amorphous HfO$_2$ film surface with an areal OH density of 6.7/nm², reaction Hf(OiPr)4 → Hf(OiPr)3* + OiPr* (Hf(OiPr)4 = tetraisopropoxohafnium), 2.39 nm² of surface per supercell
functional: HSE06-D3(BJ)//r2SCAN+rVV10
remark: not checked against measurements; one patch of a glass that a learned potential made; other bonds change too
reaction energy from the separated reactants to the adsorbed products: -2.95 eV